When Ba5In3Ga2Sn (P-6m2) is calculated with r²SCAN, the electrons per atom (filled shells, Sn 5p) is 4.2 and the band centre from the Fermi level (filled shells, Sn 5p) is -0.85 eV.
We ran r²SCAN on VCuSn2 (P4/nmm, tetragonal) and found that its electrons per atom (filled shells, Sn 5p) is 2.9 and its band centre from the Fermi level (filled shells, Sn 5p) is -3.56 eV.
When ScMn4As2 (P42/mnm, tetragonal) is calculated with r²SCAN, the electrons per atom (filled shells, As 4p) is 4.1 and the band centre from the Fermi level (filled shells, As 4p) is -4.72 eV.
When Bi6SiTe10 (R-3m, rhombohedral) is calculated with r2SCAN+rVV10, the electrons per atom (filled shells, Te 5p) is 4.3 and the band centre from the valence band top (filled shells, Te 5p) is -2.41 eV.
We ran r²SCAN on Cs2Ag2PbF6 (C2/m, monoclinic) and found that its electrons per atom (filled shells, Cs 5p) is 5.9, its band centre from the valence band top (filled shells, Cs 5p) is -6.77 eV, its electrons per atom (filled shells, Ag 4d) is 9.9, its band centre from the valence band top (filled shells, Ag 4d) is -1.57 eV, its electrons per atom (filled shells, Pb 6s) is 1.9 and its band centre from the valence band top (filled shells, Pb 6s) is -5.07 eV.
When LaMo2SbO9 (C2/c, monoclinic) is calculated with r²SCAN, the electrons per atom (filled shells, La 5d) is 1.0, the band centre from the valence band top (filled shells, La 5d) is -3.29 eV, the electrons per atom (filled shells, La 4f) is 0.2, the band centre from the valence band top (filled shells, La 4f) is -2.31 eV, the electrons per atom (filled shells, Mo 4d) is 3.4 and the band centre from the valence band top (filled shells, Mo 4d) is -4.17 eV.
We ran r2SCAN+rVV10 on Ta2VS6 (C2/m, monoclinic) and found that its electrons per atom (filled shells, Ta 5d) is 3.6, its electrons per atom (filled shells, V 3d) is 3.8, its band centre from the Fermi level (filled shells, V 3d) is -1.97 eV, its electrons per atom (filled shells, S 3p) is 4.5 and its band centre from the Fermi level (filled shells, S 3p) is -3.54 eV.
When Bi6WO12 (R-3, rhombohedral) is calculated with r²SCAN, the electrons per atom (filled shells, O 2p) is 5.0 and the band centre from the valence band top (filled shells, O 2p) is -2.60 eV.
When Ag3Pd3GaO8 (C2/m, monoclinic) is calculated with r²SCAN, the electrons per atom (filled shells, Ga 4p) is 0.7, the band centre from the Fermi level (filled shells, Ga 4p) is -5.42 eV, the electrons per atom (filled shells, O 2p) is 4.9 and the band centre from the Fermi level (filled shells, O 2p) is -4.57 eV.
We ran r2SCAN+rVV10 on Y4CAs (C2/c, monoclinic) and found that its electrons per atom (filled shells, Y 4d) is 1.9, its electrons per atom (filled shells, C 2p) is 3.4, its band centre from the Fermi level (filled shells, C 2p) is -2.07 eV, its electrons per atom (filled shells, As 4s) is 1.5, its band centre from the Fermi level (filled shells, As 4s) is -10.95 eV and its electrons per atom (filled shells, As 4p) is 3.9.
When SmPtSn (P-62m) is calculated with r²SCAN, the electrons per atom (filled shells, Sn 5p) is 2.8 and the band centre from the Fermi level (filled shells, Sn 5p) is -3.20 eV.
When Ba4AgIn3 (P4/mmm, tetragonal) is calculated with r²SCAN, the electrons per atom (filled shells, In 5p) is 2.6 and the band centre from the Fermi level (filled shells, In 5p) is -1.04 eV.
We ran r²SCAN on lanthanum fluorocarbonate (P-62m, hexagonal) and found that its electrons per atom (filled shells, La 5d) is 1.0, its band centre from the valence band top (filled shells, La 5d) is -4.02 eV, its electrons per atom (filled shells, La 4f) is 0.2, its band centre from the valence band top (filled shells, La 4f) is -2.90 eV, its electrons per atom (filled shells, C 2p) is 1.4 and its band centre from the valence band top (filled shells, C 2p) is -5.89 eV.
We ran r2SCAN+rVV10 on B1 sodium iodide and found that its electrons per atom (filled shells, I 5p) is 5.7 and its band centre from the valence band top (filled shells, I 5p) is -0.97 eV.
When Sc3MnGa5 (Amm2) is calculated with r²SCAN, the electrons per atom (filled shells, Ga 4p) is 2.5 and the band centre from the Fermi level (filled shells, Ga 4p) is -3.24 eV.
We ran r²SCAN on Ti4ZnC2Bi (P-6m2, hexagonal) and found that its electrons per atom (filled shells, Ti 3d) is 2.9, its band centre from the Fermi level (filled shells, Ti 3d) is -2.33 eV, its electrons per atom (filled shells, Zn 3d) is 10, its band centre from the Fermi level (filled shells, Zn 3d) is -6.75 eV, its electrons per atom (filled shells, C 2p) is 3.4 and its band centre from the Fermi level (filled shells, C 2p) is -3.60 eV.
When EuSn2P2 (R-3m, rhombohedral) is calculated with r2SCAN+rVV10, the electrons per atom (filled shells, P 3p) is 3.7 and the band centre from the Fermi level (filled shells, P 3p) is -3.72 eV.
We ran r²SCAN on Tb5DyN6 (C2/m, monoclinic) and found that its electrons per atom (filled shells, Tb 5d) is 1.5, its band centre from the valence band top (filled shells, Tb 5d) is -2.01 eV, its electrons per atom (filled shells, Dy 5d) is 1.4, its band centre from the valence band top (filled shells, Dy 5d) is -2.00 eV, its electrons per atom (filled shells, N 2p) is 4.1 and its band centre from the valence band top (filled shells, N 2p) is -1.81 eV.
We ran r²SCAN on La3Rh4Bi2Sb2 (P-3m1, trigonal) and found that its electrons per atom (filled shells, La 5d) is 2.1, its band centre from the Fermi level (filled shells, La 5d) is -2.33 eV, its electrons per atom (filled shells, La 4f) is 0.2, its band centre from the Fermi level (filled shells, La 4f) is -1.54 eV, its electrons per atom (filled shells, Rh 4d) is 8.5 and its band centre from the Fermi level (filled shells, Rh 4d) is -1.96 eV.
When Ag(C6H4N2)2(NO3) (C2, monoclinic) is calculated with r2SCAN+rVV10, the electrons per atom (filled shells, N 2p) is 3.0, the band centre from the valence band top (filled shells, N 2p) is -5.03 eV, the electrons per atom (filled shells, H 1s) is 0.6 and the band centre from the valence band top (filled shells, H 1s) is -6.58 eV.
When ZnPt2Se3 (P-3m1, trigonal) is calculated with r²SCAN, the electrons per atom (filled shells, Zn 3d) is 10, the band centre from the Fermi level (filled shells, Zn 3d) is -7.20 eV, the electrons per atom (filled shells, Pt 5d) is 8.7, the band centre from the Fermi level (filled shells, Pt 5d) is -3.71 eV, the electrons per atom (filled shells, Se 4p) is 4.4 and the band centre from the Fermi level (filled shells, Se 4p) is -3.98 eV.
When C-type gallium metaphosphate (Cc, monoclinic) is calculated with r²SCAN, the electrons per atom (filled shells, Ga 4s) is 0.5, the band centre from the valence band top (filled shells, Ga 4s) is -7.55 eV, the electrons per atom (filled shells, Ga 4p) is 0.8, the band centre from the valence band top (filled shells, Ga 4p) is -5.33 eV, the electrons per atom (filled shells, P 3p) is 1.1 and the band centre from the valence band top (filled shells, P 3p) is -5.83 eV.
When LaIrGe (Pnma) is calculated with r²SCAN, the electrons per atom (filled shells, Ge 4s) is 1.4, the band centre from the Fermi level (filled shells, Ge 4s) is -8.98 eV, the electrons per atom (filled shells, Ge 4p) is 2.7 and the band centre from the Fermi level (filled shells, Ge 4p) is -3.24 eV.
We ran r2SCAN+rVV10 on Ba2GaAsTe5 (Cmc21, orthorhombic) and found that its electrons per atom (filled shells, Te 5p) is 4.7 and its band centre from the valence band top (filled shells, Te 5p) is -1.72 eV.
We ran r²SCAN on La2Pd6P3 (P-62m, hexagonal) and found that its electrons per atom (filled shells, P 3p) is 3.6 and its band centre from the Fermi level (filled shells, P 3p) is -4.30 eV.
We ran r2SCAN+rVV10 on La3AuN (Pnma, orthorhombic) and found that its electrons per atom (filled shells, La 5d) is 2.0, its band centre from the Fermi level (filled shells, La 5d) is -1.86 eV, its electrons per atom (filled shells, La 4f) is 0.2, its band centre from the Fermi level (filled shells, La 4f) is -2.13 eV, its electrons per atom (filled shells, Au 5d) is 9.4 and its band centre from the Fermi level (filled shells, Au 5d) is -4.89 eV.
We ran r²SCAN on K3LiPb2O6 (C2/m) and found that its electrons per atom (filled shells, O 2p) is 5.0 and its band centre from the valence band top (filled shells, O 2p) is -1.09 eV.
We ran r²SCAN on VNi2P2 (P-3m1, trigonal) and found that its electrons per atom (filled shells, V 3d) is 4.0, its band centre from the Fermi level (filled shells, V 3d) is -2.05 eV, its electrons per atom (filled shells, Ni 3d) is 8.8, its band centre from the Fermi level (filled shells, Ni 3d) is -2.69 eV, its electrons per atom (filled shells, P 3p) is 3.9 and its band centre from the Fermi level (filled shells, P 3p) is -4.91 eV.
When Y2Mg3Cu9 (C222) is calculated with r²SCAN, the electrons per atom (filled shells, Y 4d) is 2.5, the band centre from the Fermi level (filled shells, Y 4d) is -2.44 eV, the electrons per atom (filled shells, Cu 3d) is 9.8 and the band centre from the Fermi level (filled shells, Cu 3d) is -3.12 eV.
We ran r2SCAN+rVV10 on Sc4BiSbTe2 (P2/m, monoclinic) and found that its electrons per atom (filled shells, Te 5p) is 4.7 and its band centre from the Fermi level (filled shells, Te 5p) is -4.43 eV.
We ran r²SCAN on Ba2RuO5(OH) (Cm, monoclinic) and found that its electrons per atom (filled shells, H 1s) is 0.3 and its band centre from the valence band top (filled shells, H 1s) is -5.98 eV.
When C8H12CuN4O6V2 (P21/c, monoclinic) is calculated with r2SCAN+rVV10, the electrons per atom (filled shells, Cu 3d) is 9.2, the band centre from the valence band top (filled shells, Cu 3d) is -2.26 eV, the electrons per atom (filled shells, V 3d) is 3.0, the band centre from the valence band top (filled shells, V 3d) is -4.00 eV, the electrons per atom (filled shells, C 2p) is 2.8 and the band centre from the valence band top (filled shells, C 2p) is -5.25 eV.